Simulation summary

Task: estimate the r2SCAN+rVV10 result for Fr2AuBr7 [I4/mmm].
Answer: m_n* parallel to the (001) plane 0.26 m_0

Q: What does r2SCAN+rVV10 give for monoclinic K2 Pa1 Se6 Y2 [C2/m, no. 12]?
A: The electron effective mass at 8° from the a axis is 1.6 m_0, the electron m* (∥ b) is 1.8 m_0 and the electron mass 8° off the ab-plane normal is 2.3 m_0.

Q: What does DFT (r2SCAN) give for orthorhombic F1 O4 P1 Pu1 [Pnma, no. 62]?
A: The electron m* (∥ b) is 7.3 m_0, the electron effective mass along the a axis is 8.0 m_0 and the electron effective mass along c is 22 m_0.

Q: What does DFT (r2SCAN) give for YCuZnAs2 [P3m1]?
A: The m_n* parallel to the (001) plane is 0.43 m_0 and the electron effective mass along c is 0.39 m_0.

Q: What does r2SCAN+rVV10 give for monoclinic S4 Ti1 Tl4 [P21/c, no. 14]?
A: The electron m* (∥ b) is 3.6 m_0, the m_e* (⊥ ab) is 4.9 m_0 and the electron effective mass along the a axis is 6.6 m_0.

Q: What does r2SCAN+U give for triclinic Co1 K1 O8 S2 [P-1, no. 2]?
A: The electron effective mass m_e* at 9° to [110] is 31 m_0.

Q: What does r2SCAN+U give for tetragonal As1 Cr1 In1 O6 [P42nm, no. 102]?
A: The m_n* parallel to the (001) plane is 4.8 m_0 and the electron effective mass along c is 36 m_0.

Q: What does DFT (r2SCAN) give for trigonal Ac1 As1 Au1 H1 [P3m1, no. 156]?
A: The m_n* parallel to the (001) plane is 0.34 m_0 and the electron effective mass along c is 0.44 m_0.

Q: What does r2SCAN+rVV10 give for Cm4Po3S4 [C2/m]?
A: The effective electron mass m*_e (∥ [10−1]) is 0.11 m_0, the electron m* (∥ b) is 6.7 m_0 and the effective electron mass m*_e (∥ [101]) is 10 m_0.

Task: estimate the DFT (r2SCAN) result for scheelite-type silver perrhenate.
Answer: m_n* parallel to the (001) plane 1.1 m_0 and electron effective mass along c 2.0 m_0

Task: estimate the r2SCAN+rVV10 result for monoclinic C5H5N6NaO [P21/c, no. 14].
Answer: electron m* (∥ b) 7.1 m_0, electron effective mass along a direction 2° from [001] 7.9 m_0 and effective electron mass at 2° to the a* axis 49 m_0

Task: estimate the r2SCAN+rVV10 result for orthorhombic Ba2 Mn1 S5 Y1 [Cmc21, no. 36].
Answer: electron effective mass along c 2.1 m_0, electron effective mass along the a axis 2.7 m_0 and electron m* (∥ b) 5.9 m_0

Task: estimate the DFT (r2SCAN) result for tetragonal Cd1 O2 Zn1 [I-42d, no. 122].
Answer: m_n* parallel to the (001) plane 0.11 m_0 and electron effective mass along c 0.10 m_0

Task: estimate the r2SCAN+rVV10 result for triclinic C2H6N4S [P-1, no. 2].
Answer: m_e* at 18° from the (010) plane normal 3.1 m_0, electron effective mass at 16° from the a axis 3.9 m_0 and electron mass 2° off the ab-plane normal 28 m_0

Task: estimate the DFT (r2SCAN) result for monoclinic B2 Ba1 O5 Zn1 [C2, no. 5].
Answer: electron effective mass m_e* at 17° to [101] 0.44 m_0, electron m* (∥ b) 0.56 m_0 and electron effective mass m_e* at 6° to [10−1] 0.61 m_0

Task: estimate the r2SCAN+rVV10 result for triclinic Cl8 Na1 Np2 [P-1, no. 2].
Answer: effective electron mass at 3° to the a* axis 6.7 m_0 and electron effective mass along a direction 2° from [001] 16 m_0

Task: estimate the r2SCAN+rVV10 result for orthorhombic BiSeBr (bismuth selenobromide) [Pnma, no. 62].
Answer: electron m* (∥ b) 0.24 m_0, electron effective mass along c 0.45 m_0 and electron effective mass along the a axis 0.59 m_0

Task: estimate the DFT (r2SCAN) result for rhombohedral Nb3 O24 P6 Zr1 [R3, no. 146].
Answer: m_n* parallel to the (001) plane 4.3 m_0 and electron effective mass along c 5.5 m_0

Q: What does r2SCAN+rVV10 give for C8H12Br4 [P21/c]?
A: The effective electron mass at 14° to the a* axis is 1.4 m_0, the electron effective mass along a direction 14° from [001] is 2.3 m_0 and the electron m* (∥ b) is 4.4 m_0.

Task: estimate the r2SCAN+rVV10 result for rhombohedral Cs2 S8 Sr1 U3 [R3m, no. 160].
Answer: m_n* parallel to the (001) plane 2.0 m_0

Q: What does r2SCAN+U give for monoclinic Cu1 Mg1 Mn3 O8 [C2/m, no. 12]?
A: The electron effective mass along c is 1.4 m_0, the electron m* (∥ b) is 4.3 m_0 and the electron effective mass m* parallel to the reciprocal axis a* is 23 m_0.

Task: estimate the r2SCAN+rVV10 result for monoclinic K1 Pr1 Se4 Si1 [P21, no. 4].
Answer: electron m* (∥ b) 0.69 m_0, electron effective mass along the a axis 1.0 m_0 and m_e* (⊥ ab) 8.4 m_0

Task: estimate the DFT (r2SCAN) result for monoclinic Gd2 Na1 O6 Os1 [P21/c, no. 14].
Answer: electron m* (∥ b) 2.5 m_0 and effective electron mass at 21° to the a* axis 4.8 m_0

Task: estimate the DFT (r2SCAN) result for orthorhombic Mg1 S3 Sr2 [Pnma, no. 62].
Answer: electron m* (∥ b) 0.36 m_0, electron effective mass along the a axis 0.53 m_0 and electron effective mass along c 0.76 m_0

Task: estimate the r2SCAN+rVV10 result for Cs6SI2Br2 [C2/m].
Answer: electron effective mass m_e* at 7° to [101] 0.55 m_0 and electron effective mass perpendicular to that direction 0.51 m_0

Q: What does DFT (r2SCAN) give for monoclinic NaInW2O8 (sodium indium tungstate) [P2/c, no. 13]?
A: The electron m* (∥ b) is 3.4 m_0 and the electron effective mass along c is 4.9 m_0.

Q: What does r2SCAN+rVV10 give for monoclinic Br3 Li1 Pu1 [P21/m, no. 11]?
A: The electron m* (∥ b) is 6.7 m_0 and the electron effective mass m_e* at 8° to [101] is 33 m_0.

Q: What does DFT (r2SCAN) give for monoclinic C1 K3 O7 P1 Sr1 [P21/m, no. 11]?
A: The electron m* (∥ b) is 0.52 m_0, the electron effective mass along the a axis is 0.66 m_0 and the electron effective mass along c is 0.81 m_0.

Q: What does r2SCAN+rVV10 give for monoclinic N1 Sn1 Te1 [P21/c, no. 14]?
A: The electron m* (∥ b) is 0.11 m_0, the electron effective mass along c is 0.13 m_0 and the electron effective mass m* parallel to the reciprocal axis a* is 2.4 m_0.

Q: What does r2SCAN+U give for orthorhombic CoF3 (cobalt trifluoride) [C222, no. 21]?
A: The electron effective mass along the a axis is 38 m_0.

Task: estimate the r2SCAN+U result for monoclinic Mn1 Nb1 O8 P2 [P21/m, no. 11].
Answer: electron m* (∥ b) 7.0 m_0 and electron effective mass along the a axis 8.4 m_0

Q: What does r2SCAN+rVV10 give for monoclinic Bi1 H1 Rb2 Zn1 [P21/m, no. 11]?
A: The electron m* (∥ b) is 0.081 m_0, the effective electron mass at 5° to the a* axis is 0.79 m_0 and the electron effective mass along a direction 5° from [001] is 2.2 m_0.